crystal & symmetry & system & method & remark & result \\
\hline
gas-phase reaction LaH3⁻ → LaH2 + H⁻ & - & - & ωB97M-V//ωB97X-D3(BJ) & not checked against measurements & dissociation energy D_0 2.96 eV \\
Si–Cl bond-breaking reaction in the aqueous acid hydrolysis of Si(OH)3-Cl by H3O⁺ & - & 3 additional explicit H₂O, etchant at 1 mol L⁻¹, associative reaction path & LC-ωPBE-D3(BJ)/SMD//B3LYP-D4 & this method missed its lab check; probably too high, as the hydronium must stay beside the bond & activation free energy at 25 °C (largest rise from the reactants or any earlier minimum) 71.1 kJ/mol; lg(k/s⁻¹) per bond from Eyring theory at 25 °C and c(etchant) = 1 mol/L 0.3 \\
gaseous YF & - & name: yttrium monofluoride & ωB97M-V//ωB97X-D3(BJ) & not checked against measurements; more diffuse functions might bind the anion more & adiabatic electron affinity E_ea 0.13 eV; VDE (anion) 0.16 eV \\
bare InN(11-20) & - & reaction GaCl(g) → GaCl* (adsorption of a growth species), 1.40 nm² supercell & rev-vdW-DF2//r2SCAN+rVV10 & not checked against measurements & E_ads (negative for exothermic adsorption) -1.94 eV \\
electron-induced loss of a singly charged sulfur cation from gas-phase OsS3 leaving neutral OsS2 and 2 free electrons & - & - & ωB97M-V//ωB97X-D3(BJ) & not checked against measurements & 0 K thermochemical threshold energy 15.06 eV \\
hexagonal La2O3 & P-3m1 & vacancy of O next to interstitial H, charge -2, spin 3/2, on the O site with 4 La at a mean 2.39 Å, about C3v symmetry, nucleus: O with 4 La at 2.34 to 2.44 Å, 4.62 Å from the atom with the most spin, mean of 3 alike & r2SCAN on HSE06 geometries & the ground state is unsure & ¹⁷O NQCC -0.59 MHz; spin density integrated over the atom's Voronoi cell 0.029 electrons \\
orthorhombic rhodium silicide (RhSi) & Pnma & diffusion of interstitial boron, highest TS for [100] diffusion, B coordination: 2 Rh + 2 Si & r2SCAN meta-GGA & rough, from a coarse k-mesh & V_rel 9.8 Å³ \\
product complex of the gas-phase ligand exchange Ir(EtCp)(chd) + Al(CH3)3 → Ir(CH3)(chd) + Al(EtCp)(CH3)2 & - & singlet; chd: 1,3-cyclohexadiene & ωB97X-D3(BJ) & - & d(Ir–C) for the bond broken by the reaction 2.29 Å; bond order (Mayer) of the Ir–C bond broken on going from reactants to products 0.89; d(Al–C) for the bond broken by the reaction 2.79 Å; bond order (Mayer) of the Al–C bond broken on going from reactants to products 0.11; separation of the iridium and carbon atoms between which the reaction forms a bond 2.08 Å; MBO of the Ir–C bond that forms in the reaction 0.97 \\